{"compound": "LaSc2Al2", "space_group": "P4/mbm", "system": "(100) surface, 8.5 Å film", "method": "GAM", "E_vac − E_F [eV]": 3.83}
{"compound": "Ca3Ir4Ge4", "space_group": "I-43m", "system": "neutral Ca vacancy, 33-atom cell", "method": "r2SCAN+SOC", "density of states within about 0.4 eV of the Fermi energy [states/eV per atom]": 0.427}